Calculated properties

1. Ti10Sb7 (P-31m): r²SCAN first-neighbor distance r(Ti–Sb) 2.67 Å, first-neighbor distance r(Ti–Ti) 2.77 Å
2. hexagonal Sc₃Ru₃SiSb₂ (P6̄2m, #189): r²SCAN average partial charge on scandium by Bader partitioning 1.56 e, average partial charge on ruthenium by Bader partitioning -0.84 e, average partial charge on silicon by Bader partitioning 0.10 e, average partial charge on antimony by Bader partitioning -1.14 e